DFT results

r²SCAN run on Ni6CuZn5 in Immm finished: interband ε2 (0.5 eV) = 24, interband ε2 (0.75 eV) = 26, interband ε2 (1 eV) = 28, interband ε2 (1.25 eV) = 25, interband ε2 (1.5 eV) = 22, interband ε2 (2 eV) = 14
r²SCAN run on Sc3Au2Ga in P4/mmm finished: interband ε2 (3 eV) = 9.7, interband ε2 (5 eV) = 8.7
r²SCAN run on tetragonal YMg₂SnN in P4/mmm, No. 123 finished: interband ε2 (0.5 eV) = 18, interband ε2 (0.75 eV) = 12, interband ε2 (1 eV) = 11, interband ε2 (1.25 eV) = 11, interband ε2 (1.5 eV) = 11, interband ε2 (2 eV) = 14
r2SCAN+rVV10 run on SrLa2As3 in P-3m1 finished: interband ε2 (0.5 eV) = 36, interband ε2 (0.75 eV) = 14, interband ε2 (1 eV) = 5.7, interband ε2 (1.25 eV) = 4.0, interband ε2 (1.5 eV) = 5.5, interband ε2 (2 eV) = 4.9